crystal	system	functional	remark	isotropic ¹⁷O hyperfine constant A_iso [MHz]	¹⁷O anisotropic HFCC A_aniso (A∥ = A_iso + 2A_aniso) [MHz]	¹⁷O C_Q [MHz]	∫(ρ↑ − ρ↓) dV over the atom's Voronoi cell [electrons]
cubic Y₂O₃	Zr_Y–Si_Y complex, charge +1, spin 1/2, on the Y site with 6 O at a mean 2.28 Å and the Y site with 6 O at a mean 2.28 Å, about C1 symmetry, nucleus: O with 1 Zr at 2.19 Å and 3 Y at 2.25 to 2.34 Å, 2.19 Å from the atom with the most spin	PBEsol on HSE06 geometries	this charge is never the stable one	-8.49	-2.10	-1.07	0.043